DFT results

(10-10)-oriented trigonal MgZnO2 surface in P3m1, no. 156, MgO termination above ZnO, from the bulk band edges by HSE -> VBM depth below vacuum 6.08 eV
(110)-oriented orthorhombic Ag5SiO4 surface in Pnnm, no. 58, 2 O (out of Ag2O2) termination above 2 Ag (out of Ag2O2) and Si, from the bulk band edges by HSE -> VBM depth below vacuum 6.67 eV
(001)-oriented orthorhombic CuTaS3 surface in Pnma, no. 62, 2 S termination above Ta, from the bulk band edges by HSE -> VBM depth below vacuum 6.20 eV
(11-20)-oriented rhombohedral InAlSb2 surface in R3m, no. 160, InAlSb2 termination above InAlSb2, from the bulk band edges by HSE -> VBM depth below vacuum 4.88 eV